formula; symmetry; case; functional; remark; result
Al₂CuHf; #123; neutral Vac_Hf center, 32-atom supercell; DFT (r2SCAN); -; DOS within ~0.4 eV of EF 0.388 states/eV per atom
Ta6AuSb; P-4m2; -; LAK; -; DOS within ~0.4 eV of EF 0.820 states/eV per atom
Co₉IrRu₄; #156; -; DFT (PBEsol); -; "DOS within ~0.4 eV of EF 1.097 states/eV per atom; spin polarization P close to the Fermi level -17.53 %; maximum atom-resolved spin moment 1.693 Bohr magnetons"
VWRh6; P-6m2; -; rev-vdW-DF2; -; DOS within ~0.4 eV of EF 0.689 states/eV per atom
PtBa₂LiO₆; #225; -; r2SCAN-L; -; DOS within ~0.4 eV of EF 0.767 states/eV per atom
Cu₃Ir₄O₁₂; #204; Mn_Cu center, 1 of 6 replaced; DFT (r2SCAN); doubtful; "DOS within ~0.4 eV of EF 0.567 states/eV per atom; spin polarization P close to the Fermi level 15.68 %"
Al₂RuMo₅; #115; -; hybrid DFT (HSE06); -; DOS within ~0.4 eV of EF 0.432 states/eV per atom
Cu₆ScO₈; #225; neutral Vac_Cu center, 30-atom supercell; DFT-LDA; -; DOS within ~0.4 eV of EF 0.413 states/eV per atom
Ti₆CN₂; #136; O_N center, 1 of 8 replaced; DFT (PBEsol); -; DOS within ~0.4 eV of EF 0.538 states/eV per atom
Al₃Ga₃N₅P; #8; neutral Alᵢ center, 36-atom supercell; DFT (PBEsol); -; DOS within ~0.4 eV of EF 0.132 states/eV per atom
CoSi₄; #152; neutral Vac_Co center, 30-atom supercell; hybrid DFT (HSE06); doubtful: the average over energy may be far from the value at the Fermi level itself, and can even change the other way; DOS within ~0.4 eV of EF 0.218 states/eV per atom
Ni₂ZrTe₃; #11; -; rev-vdW-DF2; -; DOS within ~0.4 eV of EF 0.812 states/eV per atom
YVOSe2; C2/m; neutral Se vacancy (3-fold site), 30-atom cell; hybrid DFT (HSE06); -; "DOS within ~0.4 eV of EF 0.079 states/eV per atom; spin polarization P close to the Fermi level 95.80 %; net magnetic moment of the simulation cell (spin only) 14 Bohr magnetons; maximum atom-resolved spin moment 2.234 Bohr magnetons"
HfTi5C3; C2/m; neutral Hf vacancy, 36-atom cell; r2SCAN+D3(BJ)-ATM; -; DOS within ~0.4 eV of EF 0.671 states/eV per atom
VNiP; P-62m; As substituting for P (3-fold site), 1 in 9; AM05; -; DOS within ~0.4 eV of EF 0.950 states/eV per atom
rhombohedral Fe₁₇Y₂N₃; #166; -; DFT (PBEsol); -; "DOS within ~0.4 eV of EF 0.975 states/eV per atom; spin polarization P close to the Fermi level -9.21 %; maximum atom-resolved spin moment 2.525 Bohr magnetons"
Sc2GeN; R-3m; neutral Ge vacancy, 28-atom cell; DFT (r2SCAN); -; DOS within ~0.4 eV of EF 0.378 states/eV per atom
A15 PtV₃; #223; Cd_Pt center, 1 of 8 replaced; hybrid DFT (HSE06); -; DOS within ~0.4 eV of EF 0.759 states/eV per atom
TaMoVO₆; #113; -; MS1; -; DOS within ~0.4 eV of EF 0.308 states/eV per atom
L12 Pt₃Mn; #221; Sb_Pt center, 1 of 24 replaced; DFT (PBEsol); -; "DOS within ~0.4 eV of EF 0.652 states/eV per atom; spin polarization P close to the Fermi level 38.04 %; maximum atom-resolved spin moment 3.826 Bohr magnetons"
SnGa₅Ba₅; #187; As_Sn center, 1 of 4 replaced; DFT (r2SCAN); -; DOS within ~0.4 eV of EF 0.302 states/eV per atom
CuPd₆Pt; #123; Ag_Cu center, 1 of 4 replaced; DFT (PBEsol); -; DOS within ~0.4 eV of EF 1.466 states/eV per atom
Pt2NiGa; P4/mmm; -; hybrid DFT (HSE06); -; DOS within ~0.4 eV of EF 0.618 states/eV per atom
rutile iridium oxide; -; -; HISS; -; DOS within ~0.4 eV of EF 0.368 states/eV per atom
vanadium aluminum carbide MAX phase; #194; Ti_V center, 1 of 16 replaced; OFR2; -; DOS within ~0.4 eV of EF 0.538 states/eV per atom
Cr₄Mo; #87; neutral Vac_Cr center, 25-atom supercell; DFT (PBEsol); doubtful: the average over energy may be far from the value at the Fermi level itself, and can even change the other way; DOS within ~0.4 eV of EF 0.807 states/eV per atom
Ti2GaN; P63/mmc; -; optPBE-vdW; -; DOS within ~0.4 eV of EF 0.448 states/eV per atom
Au₅Pd₂Mg; #55; Cd_Au center (site 3 of 3), 1 of 20 replaced; OFR2; -; DOS within ~0.4 eV of EF 0.263 states/eV per atom
Sn₄AgMg₅; #123; -; DFT (PBEsol); doubtful; DOS within ~0.4 eV of EF 0.443 states/eV per atom
Al₂MoTi₃; #164; neutral Mo_Al center, 54-atom supercell; DFT (PBEsol); -; DOS within ~0.4 eV of EF 0.596 states/eV per atom
Y2Ru3RhSi4; P-4m2; neutral Si interstitial, 30-atom cell; optPBE-vdW; -; DOS within ~0.4 eV of EF 0.434 states/eV per atom
Hf2NbGe2; P4/mbm; -; DFT (r2SCAN); -; DOS within ~0.4 eV of EF 0.442 states/eV per atom